DFT results

CaZn3O4 (calcium zinc oxide) [I-42m], uniaxial [100] strain of -0.5% | DFT (LDA) | electron effective mass m*: 0.27 m₀
PI3 [P63] | GLLB-SC | electron effective mass m*: 1.21 m₀
LuYO3 [P3m1] | BLYP | electron effective mass m*: 0.47 m₀
Mg3SeTe2 [Imm2] | GLLB-SC | electron effective mass m*: 0.22 m₀
B1 MgSe | PBE+D3(BJ) | electron effective mass m*: 0.29 m₀
ordered ZnSn0.5Si0.5O3 [R3], +3% biaxial strain parallel to (0001) | optB88-vdW | electron effective mass m*: 0.22 m₀
NaCuO [P4/mmm] | PBE+D3 | electron effective mass m*: 0.55 m₀
Sn4NF4Cl [Cm] | rVV10 | electron effective mass m*: 0.42 m₀
ordered Sr0.5Ca0.5O [R-3m], uniaxial [0001] strain of +1.2% | DFT-r2SCAN | electron effective mass m*: 0.54 m₀
monoclinic GaAlO3 [C2/m] | DFT-PBEsol | electron effective mass m*: 0.32 m₀
TaNb2BiO10 (tantalum niobium bismuth oxide) [Amm2], cell parameters taken from TaNb2VO10 | DFT-r2SCAN | electron effective mass m*: 1.04 m₀
ordered MoS0.25Se1.75 [Pm] | rVV10 (remark: doubtful) | electron effective mass m*: 0.53 m₀
ordered Zn0.5Cd0.5SiO3 [Cm], -0.75% biaxial strain parallel to (010) | PBE+D3 | electron effective mass m*: 0.31 m₀
Cs2PbGeI6 [Fm-3m] | DFT-PBE | electron effective mass m*: 0.11 m₀
rhombohedral BaTiO3 [R3m], +0.8% biaxial strain in the (10-10) plane | WC | electron effective mass m*: 0.81 m₀ [observed: unstrained BaTiO3 (P4mm): electron mass 6.5 m_e]
Ba2SrSn3O9 (barium strontium tin oxide) [P4/mmm] | vdW-DF-cx (remark: doubtful: the gap is so narrow that the bands may be inverted) | electron effective mass m*: 0.11 m₀